Computed values

WC run on Pb2TiMnO6 [P4/mmm] finished: mean atomic volume = 11.7 A^3/atom
PW91 run on Cu5Al3 [P-6m2] (remark: doubtful: it includes the strain energy of another functional's geometry) finished: formation energy from the elements = -0.15 eV atom⁻¹
PBE0@PBE run on Cs2SnF6 [Fm-3m] finished: calculated energy band gap = 8.89 eV
SevenNet-l3i5 (machine-learned potential) run on Co2GaSn [P4/mmm] (remark: doubtful: it relaxed to a cell whose proportions differ from the given one's by over 8%) finished: lowest zone-centre optic mode frequency (negative when imaginary) = 74.47 1/cm
DFT-PBE run on MgCo2O3 [P3m1] (remark: not the ground state) finished: mean atomic volume = 11.8 A^3/atom
SCAN run on Ba3ZrTi2O9 [P4mm], ε_biax = -1% in the (001) plane finished: ΔE vs. the undeformed cell = 2.408 meV atom⁻¹, mean biaxial stress (tension positive) = -2.911 GPa
DFT (LDA) run on antiperovskite Sc3TlC finished: mean atomic volume = 17.8 A^3/atom
DFT-PBEsol run on Zr3Si3N8 [R-3m], on the lattice of Ge3Si3N8 finished: hole effective mass mh* harmonically averaged over directions = 0.535 m₀
DFT-r2SCAN run on Ca2H3AsO6 [P-62m] (remark: doubtful: two programs disagree under PBEsol) finished: lowest zone-centre optic mode frequency (negative when imaginary) = 69.46 1/cm, orientationally averaged electronic relative permittivity εr,∞ = 3.443, isotropically averaged refractive index n(λ → ∞) = 1.856
PET-OMat-S (machine-learned potential) run on Co6HfZr2Si6 [C2/m], +0.75% uniaxial strain along [100] finished: mean atomic volume = 13.5 A^3/atom
DFT-PBEsol run on TiTaNbC3 [P-3m1], P-3m1 order with 33% unlike pairs (remark: doubtful: it includes the strain energy of another functional's geometry) finished: formation energy from the elements = -0.77 eV atom⁻¹
DFT (LDA) run on ordered NbS1.5Se0.5 [P-6m2], P3m1 ordering, 15% unlike pairs (remark: doubtful: it includes the strain energy of another functional's geometry) finished: ΔE relative to the P3m1 ordered structure (20% unlike pairs) = 4.286 meV atom⁻¹
PET-OMat-S (machine-learned potential) run on TiTaW2Co12 [Amm2], ε_biax = +1.5% in the (001) plane finished: mean atomic volume = 11.9 A^3/atom
PET-OMAD-S (machine-learned potential) run on Ag3CuI4 [R-3m] finished: formation energy from the elements = -0.20 eV atom⁻¹
DFT-PBEsol run on Pb2ZrTiO6 [I4mm], -2.4% biaxial strain in the (001) plane finished: calculated minimum direct band gap = 2.739 eV
PET-OMAD-S (machine-learned potential) run on ordered InTe0.75S0.25 [Cmmm] finished: formation energy from the elements = -0.29 eV atom⁻¹